Crystal & Space group & Theory & Lowest ω_opt(Γ) (< 0 if imaginary) [cm⁻¹] \\
\hline
TaNbMoP₃ & P3m1 & PET-MAD-S 1.6 (machine-learned potential) & 126.8 \\